r²SCAN predicts that Be₄Zn₃CdSe₈ in Pm, monoclinic has a mass per unit volume of 4.95 g/cc and a crystal binding energy relative to isolated atoms of 3.40 eV atom⁻¹. r2SCAN+rVV10 gives VSbO5 in P41212 a magnetic moment per atom of 0.00 Bohr magnetons per atom. r²SCAN gives Nb3VO10 in P-4 a B0 of 42 GPa. HSE06 gives ScBeB₃O₇ in C222₁, orthorhombic a magnetic moment per atom of 0.00 Bohr magnetons per atom.